Computed values

At the LDA level, N_{O} (site 2 of 8) in Ta2NbSbO10 (Cm) (10% N doping) shows a total magnetization of the cell of 1 Bohr magnetons and a maximum local spin moment of 0.571 Bohr magnetons.
According to LDA, Zr_{Mg} in Mg2SiO4 (Fd-3m) (1-in-8 replacement) has a calculated largest eigenvalue gap in the neighborhood of the Fermi level of 3.910 eV and a calculated energy gap between occupied and unoccupied states of 0.400 eV. In the lab, undoped Mg2SiO4 (forsterite, Pnma) shows a band gap of 8.7 eV (300 K, normal-incidence specular reflectance).
According to optB88-vdW, Ir_{i}× in Ti6Ir5 (Cmmm) (33 atoms per supercell) has an electronic DOS in a window of about ±0.4 eV centered on the Fermi energy of 0.899 states/eV per atom.
According to HSE06, Sr3MgV2O9 (P-3m1) has a calculated largest eigenvalue gap in the neighborhood of the Fermi level of 2.568 eV and a calculated energy gap between occupied and unoccupied states of 2.568 eV.